Calculated properties

With HSE06, we obtain for NaCl-type cesium fluoride a net magnetic moment μ of 0.00 μB per atom.

With the RPA on formation and cohesion (on PBEsol's orbitals), we obtain for Cd3Nb [Pm-3m, cubic] an energy of formation from the elements within the RPA of 0.05 eV per atom.